Calculated properties

We ran MACE-MPA-0 (machine-learned potential) on Hf3TaNb2N6 in P3m1 and found that its bulk modulus is 315 GPa.

We ran PBE+D3 on neutral V_S (site 3 of 3) in In8Se5S3 in Pm (32 atoms per supercell) and found that its calculated widest gap near the Fermi level is 0.466 eV and its calculated gap between filled and empty levels is 0.466 eV.

When Si2GeC in P-4m2 is calculated with MS2, the density of states within about 0.4 eV of the Fermi level is 0.127 states/eV per atom.

When neutral Si_Al in SrAl2Si2 in P-3m1 (30 atoms per supercell, pure elements as reference) is calculated with DFT (PBEsol), the formation energy is 0.49 eV.